Computed values

Within HSE06 ΔSCF on r2SCAN+rVV10 geometries, a Si atom (in C4H12NSi; bonded to 2 H and N, and to O of the surface) of reacted SiH2(NEt2)2 (split into C4H12NSi (on O) and C4H10N (on Si)) on dried a-SiO2 with strained, exposed Si atoms and 1.4 free OH groups per nm² (surface coverage 0.69 nm⁻²) (remark: not checked against measurements; one small patch, and a learned potential made the glass; the surface is metastable, as it has a lower form; other products may be lower) is found to have a core-level Si 2p3/2 binding-energy shift (relative to Si bonded to 2 H and 2 N in gaseous SiH2(NEt2)2) of 1.11 eV. F interstitial in amorphous Ga-Zn-O (Ga:Zn = 1:2) (site of a threefold-coordinated fluoride anion at charge -1, F bound to Ga at 2.01 and 2.11 Å and Zn at 2.28 Å, EF at the bottom of the conduction band, ½F2 reference) was studied in HISS (remark: a learned potential made the glass; not checked against measurements; one site in one model), where its E^f (q = -1) equals -3.34 eV. The reaction NH2* + HCOOH → O2CH* + NH3 on amorphous Si3N4 surface with 4.3 NH2 nm⁻² and 4.3 NH nm⁻² (1.16 nm² periodic slab model) was studied in HSE06-D3(BJ)//r2SCAN+rVV10 (remark: r2SCAN+rVV10 missed its lab check on barriers; its edge-sharing tetrahedra may be unusually reactive; one patch of a glass that a learned potential made; the slab has a lower form), where its ΔE‡ (from the adsorbed state) equals 1.00 eV and its transition-state energy referenced to the reactants at infinite separation equals -0.04 eV. Within harmonic transition-state theory on RPBE//rev-vdW-DF2, the decomposition of surface-bound CHCO to surface-bound CHC and oxygen adatom on Ru(0001) is found to have a log10(kf/s⁻¹) at 200 °C of -2.1, a log10(kf/s⁻¹) at 300 °C of 0.5, a log10(kf/s⁻¹) at 400 °C of 2.3 and a log10 of the reverse rate coefficient in s⁻¹ per surface site at 300 °C, for unit coverages of the reacting species of -4.9.